DFT results

When a neutral Pd interstitial in MnP-type PdSi (Pnma) (32-atom cell) is calculated with DFT-PBEsol, the near-Fermi-level density of states (DOS, window half-width ≈ 0.4 eV) is 0.270 states/eV per atom.
We ran SCAN on body-centered cubic wolfram and found that its near-Fermi-level density of states (DOS, window half-width ≈ 0.4 eV) is 0.438 states/eV per atom.
When a neutral Hf vacancy in HfSeTe (P3m1) (27-atom cell) is calculated with r2SCAN+rVV10, the near-Fermi-level density of states (DOS, window half-width ≈ 0.4 eV) is 0.209 states/eV per atom.
We ran GFN1-xTB (tight binding) on Si2CGe (Cm) and found that its near-Fermi-level density of states (DOS, window half-width ≈ 0.4 eV) is 0.064 states/eV per atom.
When Zr(Sc) in B2 ScRu (No. 221) (25% Zr) is calculated with DFT-r2SCAN, the near-Fermi-level density of states (DOS, window half-width ≈ 0.4 eV) is 0.615 states/eV per atom.
When N(C) (next to 3 Si and 1 W) in trigonal WSiC2 (No. 156) (1 in 16) is calculated with AM05, the near-Fermi-level density of states (DOS, window half-width ≈ 0.4 eV) is 0.329 states/eV per atom.
We ran DFT-PBEsol on monoclinic Co2NiSi6 (No. 12) and found that its near-Fermi-level density of states (DOS, window half-width ≈ 0.4 eV) is 0.248 states/eV per atom.
When Ge substituting for Si (next to 6 Ni, 1 Pt and 6 Si) in PtNi3Si4 (R3) (12.5% Ge) is calculated with DFT (LDA), the near-Fermi-level density of states (DOS, window half-width ≈ 0.4 eV) is 0.380 states/eV per atom.
We ran DFT-r2SCAN on As(C) in hexagonal Ba2Ag2CS (No. 187) (1 in 4) (remark: doubtful) and found that its near-Fermi-level density of states (DOS, window half-width ≈ 0.4 eV) is 0.248 states/eV per atom.
When trigonal Ga4Al2N5P (No. 156) is calculated with r2SCAN+rVV10, the near-Fermi-level density of states (DOS, window half-width ≈ 0.4 eV) is 0.039 states/eV per atom.
When a neutral Co-on-Pt antisite in RuCo2PtAl4 (Cmmm) (under -1.5% of biaxial strain in the (001) plane ({100} on the underlying tetragonal axes), 32-atom cell) is calculated with DFT-PBEsol, the near-Fermi-level density of states (DOS, window half-width ≈ 0.4 eV) is 0.375 states/eV per atom.
We ran DFT (LDA) on W substituting for Nb in Zr2NbC2N (P-3m1) (1 in 4) and found that its near-Fermi-level density of states (DOS, window half-width ≈ 0.4 eV) is 0.272 states/eV per atom.
We ran DFT-PBEsol on Te(Sb) in tetragonal AgCuMn2Sb2 (No. 115) (1 in 8) and found that its near-Fermi-level density of states (DOS, window half-width ≈ 0.4 eV) is 0.572 states/eV per atom, its spin polarization ratio near the Fermi energy is -1.17 %, its net magnetic moment of the simulation cell (spin only) is 0.677 Bohr magnetons and its largest single-site spin moment (m_max) is 3.600 Bohr magnetons.
When Sb(Si) (site 4 of 4) in trigonal Ta3NbSi4C8 (No. 156) (25% Sb) is calculated with DFT-PBEsol, the near-Fermi-level density of states (DOS, window half-width ≈ 0.4 eV) is 0.261 states/eV per atom.
When tetragonal LiAgSnSb2 (No. 115) is calculated with PBE+D3, the near-Fermi-level density of states (DOS, window half-width ≈ 0.4 eV) is 0.202 states/eV per atom.
When a neutral Ta vacancy in C15 TaV2 (Fd-3m) (24-atom cell) is calculated with TPSS (remark: doubtful), the near-Fermi-level density of states (DOS, window half-width ≈ 0.4 eV) is 1.208 states/eV per atom.
When Mg substituting for In in InAlPSb (P3m1) (11.1% Mg) is calculated with DFT-PBEsol, the near-Fermi-level density of states (DOS, window half-width ≈ 0.4 eV) is 0.125 states/eV per atom.
When a neutral Te interstitial in HfPtSe2Te2 (P3m1) (24-atom cell) is calculated with rVV10, the near-Fermi-level density of states (DOS, window half-width ≈ 0.4 eV) is 0.376 states/eV per atom.
When Sb(Sn) in epsilon-Ag3Sn (12.5% Sb) is calculated with DFT-PBEsol, the near-Fermi-level density of states (DOS, window half-width ≈ 0.4 eV) is 0.273 states/eV per atom.
We ran LAK on W(Ti) in rhombohedral TiNbC2 (No. 166) (1 in 7) and found that its near-Fermi-level density of states (DOS, window half-width ≈ 0.4 eV) is 0.310 states/eV per atom.
When Fe(Co) in tetragonal CoNiSi4 (No. 123) (1 in 4) is calculated with DFT (LDA), the near-Fermi-level density of states (DOS, window half-width ≈ 0.4 eV) is 0.233 states/eV per atom.
When neutral C(i) in orthorhombic ZrCr2N3 (No. 69) (24-atom cell) is calculated with WC, the near-Fermi-level density of states (DOS, window half-width ≈ 0.4 eV) is 0.386 states/eV per atom, the spin polarization ratio near the Fermi energy is -4.94 %, the net magnetic moment of the simulation cell (spin only) is 1.511 Bohr magnetons and the largest single-site spin moment (m_max) is 2.552 Bohr magnetons.
We ran DFT-PBEsol on a neutral Sn vacancy (site 2 of 2) in Si3GeSn2 (P3m1) (24-atom cell) and found that its near-Fermi-level density of states (DOS, window half-width ≈ 0.4 eV) is 0.276 states/eV per atom.
We ran vdW-DF-cx on neutral Pd(Pt) in L12 Pd3Pt (32-atom cell) and found that its near-Fermi-level density of states (DOS, window half-width ≈ 0.4 eV) is 1.547 states/eV per atom.